First-principles data

Calculations on AgAuYCa (space group F-43m, no. 216) with TPSS yield a density of states N(E) averaged over approximately EF ± 0.2 eV of 0.695 states/eV per atom and a mean Fermi velocity ⟨vF⟩ of 5.691 10⁵ m/s. With HSE06, we obtain for ZnPt2Ir (space group P4/mmm, no. 123) a density of states N(E) averaged over approximately EF ± 0.2 eV of 0.500 states/eV per atom, a mean Fermi velocity ⟨vF⟩ of 6.362 10⁵ m/s, a Voigt–Reuss–Hill shear modulus of 103.2 GPa, a Young's modulus (Voigt–Reuss–Hill average) of 273.1 GPa, an elastic tensor component C11 of 335.5 GPa and an elastic tensor component C12 of 234.7 GPa. Calculations on Nb3MoCo2 (space group Fmm2) with MS1 yield a density of states N(E) averaged over approximately EF ± 0.2 eV of 0.892 states/eV per atom. With PBEsol, we obtain for NiAuIn2 (space group R3m) a density of states N(E) averaged over approximately EF ± 0.2 eV of 0.509 states/eV per atom, a mean Fermi velocity ⟨vF⟩ of 5.736 10⁵ m/s, an elastic tensor component C11 of 71.87 GPa, an elastic tensor component C12 of 73.32 GPa, an elastic tensor component C13 of 82.60 GPa and an elastic tensor component C33 of 134.9 GPa. Calculations on AgZr2Sc2 (space group I4/mmm, no. 139) with PBEsol yield a density of states N(E) averaged over approximately EF ± 0.2 eV of 1.267 states/eV per atom, a Voigt–Reuss–Hill shear modulus of 35.26 GPa, a Young's modulus (Voigt–Reuss–Hill average) of 92.96 GPa, an elastic tensor component C11 of 143.9 GPa, an elastic tensor component C12 of 40.83 GPa and an elastic tensor component C13 of 72.30 GPa. With WC, we obtain for InCu4Lu (space group F-43m, no. 216) (+3.6% equibiaxial strain in (001)) a density of states N(E) averaged over approximately EF ± 0.2 eV of 0.124 states/eV per atom, a strain energy per atom of 23.73 meV atom⁻¹ and a mean in-plane normal stress in the tension-positive convention of 6.698 GPa. Calculations on CuNiMg2 (space group Fm-3m, no. 225) with SCAN+rVV10 yield a density of states N(E) averaged over approximately EF ± 0.2 eV of 0.407 states/eV per atom and a mean Fermi velocity ⟨vF⟩ of 8.041 10⁵ m/s. Calculations on YMg2 (space group I4/mmm, no. 139) with SCAN+rVV10 yield a density of states N(E) averaged over approximately EF ± 0.2 eV of 0.813 states/eV per atom and a mean Fermi velocity ⟨vF⟩ of 4.685 10⁵ m/s. Calculations on YRu2Cu2C (space group P4/mmm) (on the lattice of YRu2Zn2C) with PBEsol yield a density of states N(E) averaged over approximately EF ± 0.2 eV of 0.812 states/eV per atom, an unscreened plasma energy averaged over polarisation directions of 3.376 eV, an intraband plasma frequency ωp (E ∥ ab) of 3.369 eV, a c-axis Drude plasma frequency of 3.389 eV, a direction-averaged resistivity scaling figure of merit (ρ0λ) of 12.82 10⁻¹⁶ Ω m² and a resistivity–mean free path product in the basal plane of 12.30 10⁻¹⁶ Ω m². With PBEsol, we obtain for TaNb2B6 (space group R-3m) a density of states N(E) averaged over approximately EF ± 0.2 eV of 0.339 states/eV per atom, a Voigt–Reuss–Hill shear modulus of 217.8 GPa, a Young's modulus (Voigt–Reuss–Hill average) of 528.7 GPa, an elastic tensor component C11 of 624.4 GPa, an elastic tensor component C12 of 127.5 GPa and an elastic tensor component C13 of 201.3 GPa. Calculations on Ga2InPdLa (space group I-4m2, no. 119) with PBEsol yield a density of states N(E) averaged over approximately EF ± 0.2 eV of 0.433 states/eV per atom, a Voigt–Reuss–Hill shear modulus of 42.76 GPa, a Young's modulus (Voigt–Reuss–Hill average) of 111.1 GPa, an elastic tensor component C11 of 135.6 GPa, an elastic tensor component C12 of 60.01 GPa and an elastic tensor component C13 of 74.10 GPa. With r2SCAN, we obtain for Ti2YN3 (space group P-3m1, no. 164) (lattice parameters set to YHf2N3 values) a density of states N(E) averaged over approximately EF ± 0.2 eV of 0.399 states/eV per atom. Calculations on Nb2TaMo3 (space group P4mm) with PBEsol yield a density of states N(E) averaged over approximately EF ± 0.2 eV of 0.596 states/eV per atom, a Voigt–Reuss–Hill shear modulus of 90.79 GPa, a Young's modulus (Voigt–Reuss–Hill average) of 241.2 GPa, an elastic tensor component C11 of 407.4 GPa, an elastic tensor component C12 of 153.3 GPa and an elastic tensor component C13 of 152.1 GPa. Calculations on CuAg (space group P-3m1) with r2SCAN+SOC yield a density of states N(E) averaged over approximately EF ± 0.2 eV of 0.281 states/eV per atom. Calculations on ZrSc2CuO (space group P4/mmm, no. 123) with PBEsol yield a density of states N(E) averaged over approximately EF ± 0.2 eV of 0.592 states/eV per atom, a Voigt–Reuss–Hill shear modulus of 76.81 GPa, a Young's modulus (Voigt–Reuss–Hill average) of 191.9 GPa, an elastic tensor component C11 of 240.1 GPa, an elastic tensor component C12 of 65.24 GPa and an elastic tensor component C13 of 63.01 GPa. Calculations on Cu2NiPt (space group P4/mmm) with r2SCAN (remark: doubtful: the average over energy may be far from the value at the Fermi level itself, and can even change the other way) yield a density of states N(E) averaged over approximately EF ± 0.2 eV of 1.046 states/eV per atom. With LDA, we obtain for MnVSi2 (space group F-43m, no. 216) a density of states N(E) averaged over approximately EF ± 0.2 eV of 0.834 states/eV per atom, a mean Fermi velocity ⟨vF⟩ of 2.890 10⁵ m/s, a spin polarization ratio near the Fermi energy of 20.18 % and a largest atomic spin magnetic moment of 0.677 μB. With r2SCAN, we obtain for TlSr (space group Pm-3m, no. 221) a density of states N(E) averaged over approximately EF ± 0.2 eV of 0.525 states/eV per atom and a mean Fermi velocity ⟨vF⟩ of 8.717 10⁵ m/s. Calculations on AlPtSc (space group P-62m, no. 189) with r2SCAN+SOC yield a density of states N(E) averaged over approximately EF ± 0.2 eV of 0.619 states/eV per atom. With r2SCAN+rVV10, we obtain for In3Ti (space group I4/mmm, no. 139) a density of states N(E) averaged over approximately EF ± 0.2 eV of 0.479 states/eV per atom and a mean Fermi velocity ⟨vF⟩ of 4.811 10⁵ m/s. Calculations on SnInHf4N2 (space group P-6m2, no. 187) with PBEsol yield a density of states N(E) averaged over approximately EF ± 0.2 eV of 0.372 states/eV per atom, a Voigt–Reuss–Hill shear modulus of 93.66 GPa, a Young's modulus (Voigt–Reuss–Hill average) of 235.1 GPa, an elastic tensor component C11 of 277.4 GPa, an elastic tensor component C12 of 84.70 GPa and an elastic tensor component C13 of 112.0 GPa. Calculations on HfGe2 (space group Cmcm) (+1.5% biaxial strain in the (001) plane) with HSE06 yield a density of states N(E) averaged over approximately EF ± 0.2 eV of 0.246 states/eV per atom, a strain energy per atom of 5.229 meV atom⁻¹ and a mean in-plane normal stress in the tension-positive convention of 3.222 GPa. With r2SCAN, we obtain for V6CO2 (space group P-31m) a density of states N(E) averaged over approximately EF ± 0.2 eV of 0.761 states/eV per atom. Calculations on Zn2PdBa (space group R-3m, no. 166) (+1.2% equibiaxial strain in (0001)) with r2SCAN yield a density of states N(E) averaged over approximately EF ± 0.2 eV of 0.550 states/eV per atom, a mean Fermi velocity ⟨vF⟩ of 5.275 10⁵ m/s, a strain energy per atom of 3.105 meV atom⁻¹ and a mean in-plane normal stress in the tension-positive convention of 1.725 GPa. Calculations on Zr2ScGe6 (space group P6/mmm, no. 191) with LAK yield a density of states N(E) averaged over approximately EF ± 0.2 eV of 0.507 states/eV per atom. With r2SCAN+SOC, we obtain for Au5W (space group Cmmm, no. 65) a density of states N(E) averaged over approximately EF ± 0.2 eV of 0.722 states/eV per atom. With r2SCAN+SOC, we obtain for HfTi3 (space group Cmcm) a density of states N(E) averaged over approximately EF ± 0.2 eV of 0.927 states/eV per atom. With MS0, we obtain for Ag3Pt5 (space group R-3m, no. 166) a density of states N(E) averaged over approximately EF ± 0.2 eV of 0.681 states/eV per atom. Calculations on Co2RuNb (space group P4/mmm, no. 123) with PBEsol yield a density of states N(E) averaged over approximately EF ± 0.2 eV of 1.028 states/eV per atom and a mean Fermi velocity ⟨vF⟩ of 3.330 10⁵ m/s. Calculations on B2 TiAl (space group Pm-3m) with HSE06 yield a density of states N(E) averaged over approximately EF ± 0.2 eV of 0.565 states/eV per atom and a mean Fermi velocity ⟨vF⟩ of 5.123 10⁵ m/s. With r2SCAN+D3(BJ)-ATM, we obtain for CuGeBiTe (space group R3m, no. 160) a density of states N(E) averaged over approximately EF ± 0.2 eV of 0.154 states/eV per atom and a mean Fermi velocity ⟨vF⟩ of 5.391 10⁵ m/s. With PBEsol+SOC, we obtain for GeSbAs2 (space group Cm, no. 8) a density of states N(E) averaged over approximately EF ± 0.2 eV of 0.386 states/eV per atom and a mean Fermi velocity ⟨vF⟩ of 8.407 10⁵ m/s.